Calculated properties

Q: What does PBEsol ΔSCF on r²SCAN+rVV10 geometries give for an O atom (in C6H20HfN3O3Zr; bonded to H and Hf; accepting an H bond from O) of the adsorbed product of the step Hf-O-H* + Zr(NMe2)4 → Hf-O-Zr(NMe2)3* + HNMe2 (earlier: HfCl4 binds at O-H and loses Cl as HCl, then H2O replaces the grafted group's Cl with OH, releasing HCl (three times)) on (101)-oriented α-cristobalite SiO₂ with a single-silanol surface concentration of 4.9 × 10¹⁴ cm⁻² (θ = 0.61 nm⁻²) (remark: its lab check passed, but had no case like this; the product may have lower forms)?
A: The E_B(O 1s) (adsorbate-free surface E_vac = 0, calibrated to one experimental line) is 537.92 eV and the O 1s chemical shift referenced to the substrate's own O 1s line is -0.02 eV.